Calculated properties

Within r²SCAN, RaC2O4·H2O (C2/m) is found to have a conduction-band effective mass of 2.80 mₑ.
beta-GaO(OH) (Pmn21) was studied in r²SCAN, where its conduction-band effective mass equals 0.32 mₑ.
AuAsO4 (Cc) was studied in r2SCAN+rVV10, where its conduction-band effective mass equals 2.00 mₑ.
NaSmP2S6 (P2_1/c) was studied in r²SCAN, where its conduction-band effective mass equals 3.80 mₑ.
MnCrTi3(PO4)6 (P1) was studied in r2SCAN+U, where its conduction-band effective mass equals 14.00 mₑ.
Within r2SCAN+rVV10, C7H8ClN3O4 (Cc) is found to have a conduction-band effective mass of 4.80 mₑ.
Within r2SCAN+rVV10, AgBiSe2 (R-3m) is found to have a conduction-band effective mass of 0.25 mₑ.
Co2ClF3 (C2/m) was studied in r2SCAN+U+rVV10, where its conduction-band effective mass equals 42.00 mₑ.
Cs3Cd2MnBr9 (P-3m1) was studied in r2SCAN+U+rVV10, where its conduction-band effective mass equals 0.24 mₑ.
LiIr(SO4)2 (C2/m) was studied in r²SCAN, where its conduction-band effective mass equals 1.60 mₑ.
Sr2NpO5 (C2/c) was studied in r²SCAN, where its conduction-band effective mass equals 5.50 mₑ.
Within r2SCAN+rVV10, RbLaGe2Cl8 (P-1) is found to have a conduction-band effective mass of 3.00 mₑ.
Within r2SCAN+rVV10, Sr5Sb2OS (P4/mmm) is found to have a conduction-band effective mass of 0.29 mₑ.
Within r2SCAN+rVV10, C5H10N3O4P (P-1) is found to have a conduction-band effective mass of 5.20 mₑ.
TbTmSi2O7 (C2) was studied in r²SCAN, where its conduction-band effective mass equals 0.53 mₑ.
Cs6CdF8 (R-3) was studied in r²SCAN, where its conduction-band effective mass equals 0.53 mₑ.